Q: What does GLLB-SC give for Ti₅SiN₈ (I4̄, #82) (+2% uniaxial strain along [100])?
A: The average electron effective mass is 1.28 m₀.

Task: estimate the DFT-PBE result for ordered SrHf₀.₅Zr₀.₅O₃ (I4/m, #87) (-1.5% biaxial strain in the (001) plane, other dimensions held).
Answer: average electron effective mass 0.69 m₀

Task: estimate the DFT-PBEsol result for ceria (CeO2) (Fm-3m) (+1% biaxial strain in the (111) plane) (remark: doubtful).
Answer: average electron effective mass 3.25 m₀

Q: What does DFT-PBEsol give for In₃Al₃PAs₅ (Cm, #8)?
A: The average electron effective mass is 0.06 m₀.

Q: What does DFT-PBE give for Pb₆S₅Se (P3̄m1, #164) (+1.5% biaxial strain in the (0001) plane)?
A: The average electron effective mass is 0.16 m₀.

When Si3N4 (amorphous) is measured, the electron mass is 0.5 m_e (film, approximate value).
Q: What does RPBE give for α-Si₃N₄ (P31c, #159)?
A: The average electron effective mass is 0.70 m₀.

Task: estimate the DFT-PBEsol result for ordered LiTa₀.₅Nb₀.₅Se₃ (R3, #146).
Answer: average electron effective mass 0.63 m₀

Task: estimate the DFT-PBEsol result for Al₂BN₃ (P3m1, #156) (at 8 GPa) (remark: doubtful).
Answer: average electron effective mass 0.56 m₀

Q: What does DFT-PBEsol give for kotoite-type Mg₃B₂O₆ (-4.5% biaxial strain in the (010) plane, other dimensions held)?
A: The average electron effective mass is 0.46 m₀.

Q: What does GLLB-SC give for a sheet of PbO (+1.2% uniaxial strain in its plane, at right angles to a shortest lattice vector)?
A: The average electron effective mass is 0.45 m₀.

Task: estimate the DFT (LDA) result for ordered Sn₀.₁₂₅Si₀.₈₇₅C (Pm, #6) (+4.5% shear strain between [010] and [100]).
Answer: average electron effective mass 0.34 m₀

Task: estimate the GLLB-SC result for Ga₄Al₂P₃Sb₃ (P4̄m2, #115) (-2.4% uniaxial strain along [110]).
Answer: average electron effective mass 0.09 m₀

Q: What does DFT-PBE give for the lanthanum tantalum oxide LaTaO₄ (P4̄m2, #115) (remark: doubtful)?
A: The average electron effective mass is 0.87 m₀.

Task: estimate the DFT-r2SCAN result for the hafnium oxide HfO₂ (Pca2₁, #29).
Answer: average electron effective mass 1.88 m₀

Q: What does DFT-PBE give for anti-Ruddlesden-Popper Ca4Sb2O (I4/mmm)?
A: The average electron effective mass is 0.21 m₀.

Q: What does optB88-vdW give for LiInSe2 (P-4m2)?
A: The average electron effective mass is 0.15 m₀.